bare (10-10) face of GaN, surface Ga atom (bonded to 3 N, and to O of the adsorbate; 0.1 Å below the adsorbate-free surface's top heavy atom) beside intact adsorbed Mo(CO)6, surface coverage 1.01 nm⁻² by r2SCAN+rVV10 => shortest bond length Ga-N 1.86 Å, longest bond length Ga-N 1.94 Å, bond length Ga-O (to the adsorbate) 2.05 Å